Calculated properties

Crystal & Symmetry & Theory & Result \\
\hline
Ca2AgN & P-1, No. 2 & DFT (r2SCAN) & density 4.15 g/cm³; energy above competing phases -6 meV/atom; cohesive energy 3.67 eV/atom; states at Fermi level 0.12 per eV per atom \\
Ga3AsS3 & Cm, No. 8 & r²SCAN+rVV10 & formation energy -0.68 eV per atom \\
Cs7CuPb8 & Pa-3, No. 205 & r²SCAN+rVV10 & density 5.90 g/cm³; energy above competing phases 64 meV/atom; cohesive energy 2.45 eV/atom \\
CaZn2Ga2Ge2 & P-3m1, No. 164 & DFT (PBEsol) & formation energy -0.23 eV per atom \\